DFT results

With PBEsol, we obtain for the point defect Ti_Bi in eulytine (Bi4Si3O12) (substituted fraction x = 1/8) an energy of substitution of -2.43 eV.

Calculations on a (010)-oriented Ga5AlP4As2 surface in Cm, No. 8 (t_film = 5.8 Å) with PBEsol yield a calculated band gap of 0.30 eV.

With HSEsol, we obtain for a (100)-oriented Pd8SbP2 surface in C2/m, No. 12 (t_film = 7.1 Å) (remark: doubtful: it includes the strain energy of another functional's geometry) a surface formation energy of 1.30 J m-2.

Calculations on the point defect V_O^0 (site 1 of 4) in MgZn3Si2O8 in C2, No. 5 (supercell size: 28 atoms, reference: pure elements) with MACE-MPA-0+D3(BJ) (machine-learned potential) yield an E_f of 5.95 eV.

With HSE06, we obtain for a (100)-oriented TiRh5Zn2 surface in I4/mmm, No. 139 (t_film = 3.9 Å) a WF of 4.75 eV.

Calculations on As substituting for Sb in Nb5Ge2Sb in Fmmm (1 in 4) with HSEsol yield an electronic DOS in a window of about ±0.4 eV centered on the Fermi energy of 0.431 states/eV per atom.

With vdW-DF3-opt1, we obtain for the point defect Au_Si in C40 WSi2 (substituted fraction x = 1/18) (remark: doubtful: it includes the strain energy of another functional's geometry) an energy of substitution of 1.21 eV.

With PET-OMat-S (machine-learned potential), we obtain for a (10-10)-oriented Ca3NiIn3Ge2 surface in P-62m, No. 189 (t_film = 18.9 Å) a surface formation energy of 0.78 J m-2.

Calculations on a (001)-oriented WP4 surface in C2/c, No. 15 (t_film = 5.4 Å) with HSE06 yield a calculated band gap of 0.00 eV.

Calculations on RbCaH3 in Pm-3m, No. 221 with vdW-DF yield a bulk modulus B of 23 GPa.

Calculations on the point defect P_C in Ti2CO in I41/amd, No. 141 (substituted fraction x = 1/8) with r²SCAN yield an energy of substitution of 2.04 eV.

Calculations on Rh4Pt5 in I4/mmm, No. 139 with HSE06 yield a heat of formation of -0.01 eV atom⁻¹.